Calculated properties

Compound; Space group; Case; Method; Remark; Result
CsCl-type RuTi; -; substitutional Mo impurity at the Ti site (Mo_Ti), on 1 of 16 sublattice sites; DFT-r2SCAN; -; "cell length a 3.067 Å; average distance from the dopant site to its 8 nearest neighbors 2.657 Å; relative change in volume per atom 0.008 %"
Y4C2Te; P21/m; substitutional Se impurity at the Te site (Se_Te), on 1 of 4 sublattice sites; DFT-r2SCAN; -; "cell length a 3.801 Å; unit-cell edge length b 12.73 Å; c lattice constant 6.460 Å; average distance from the dopant site to its 8 nearest neighbors 3.142 Å; relative change in volume per atom -1.352 %"
Sr8Sb5Te; I-4; Ge substituting for Sb (site 1 of 2), 1 in 10; DFT-r2SCAN; -; "cell length a 9.983 Å; c lattice constant 9.981 Å; average distance from the dopant site to its 8 nearest neighbors 3.459 Å; relative change in volume per atom -0.574 %"
NbRb2F6; P-3m1; substitutional O impurity at the F site (O_F), x_O = 5.56%; DFT-r2SCAN; doubtful: the cells may differ in a second way, such as a distortion that only some of them made, so their differences needn't come from the stated change; "cell length a 6.245 Å; c lattice constant 4.525 Å; relative change in volume per atom 1.620 %"
sulvanite-type VCu3Te4; P-43m; substitutional Zn impurity at the Cu site (Zn_Cu), on 1 of 12 sublattice sites; DFT-r2SCAN; -; "cell length a 5.932 Å; average distance from the dopant site to its 4 nearest neighbors 2.619 Å; relative change in volume per atom 1.318 %"
SnLaMg2Ge; -; (100)-oriented slab, ca. 9 Å thick; DFT-PBEsol; -; "cell length a 4.412 Å; unit-cell edge length b 12.30 Å; mean nearest-neighbor separation 2.801 Å; vertical distance between the top and bottom atoms 7.377 Å"
Zr2Pd2Au; Cmcm; -; DFT-r2SCAN; -; "cell length a 15.00 Å; unit-cell edge length b 4.974 Å; c lattice constant 4.910 Å; ρ_calc 10.74 g/cm^3; mean nearest-neighbor separation 2.789 Å; min. internuclear distance 2.763 Å"
Sn2HfS6; -; substitutional Bi impurity at the Sn site (Bi_Sn) in a sheet, on 1 of 8 sublattice sites; DFT-r2SCAN; -; "cell length a 6.404 Å; vertical distance between the top and bottom atoms 2.962 Å; average distance from the dopant site to its 6 nearest neighbors 2.706 Å; areal strain based on area per atom 1.117 %"
NiCo2PdGe2; P3m1; -; DFT-PBEsol; -; "cell length a 3.994 Å; c lattice constant 5.230 Å"
Mg3BN3; P63/mmc; substitutional W impurity at the Mg site (W_Mg) (3-fold site), on 1 of 24 sublattice sites; DFT-r2SCAN; -; "cell length a 3.567 Å; c lattice constant 15.66 Å; average distance from the dopant site to its 3 nearest neighbors 2.041 Å; relative change in volume per atom -0.349 %"
SnCa3Se4; -; (110)-oriented slab, thickness ≈ 12 Å, indexed as {100} in the underlying cubic cell; DFT-PBEsol; -; "cell length a 5.892 Å; unit-cell edge length b 11.83 Å; mean nearest-neighbor separation 2.857 Å; vertical distance between the top and bottom atoms 8.893 Å"
CdI2-type SnSe2; -; substitutional Mg impurity at the Sn site (Mg_Sn), on 1 of 9 sublattice sites; r2SCAN+rVV10; -; "cell length a 3.868 Å; c lattice constant 5.836 Å; average distance from the dopant site to its 6 nearest neighbors 2.720 Å; relative change in volume per atom -4.497 %"
Pt3Ba; C2/m; substitutional La impurity at the Ba site (La_Ba) (20-fold site), on 1 of 9 sublattice sites; DFT-r2SCAN; -; "cell length a 9.653 Å; unit-cell edge length b 5.574 Å; c lattice constant 9.576 Å; average distance from the dopant site to its 20 nearest neighbors 3.442 Å; relative change in volume per atom -0.558 %"
In4Ga2As3Sb3; P3m1; -; DFT-r2SCAN; -; "cell length a 4.379 Å; c lattice constant 21.59 Å"
ordered In0.2Ga0.8N; Cm; -; DFT-r2SCAN; -; "cell length a 10.78 Å; unit-cell edge length b 3.240 Å; c lattice constant 7.972 Å"
Sn2Sb2STe4; P-3m1; substitutional Hg impurity at the Sb site (Hg_Sb), on 1 of 8 sublattice sites; r2SCAN+rVV10; -; "cell length a 4.276 Å; c lattice constant 17.27 Å; relative change in volume per atom -0.783 %"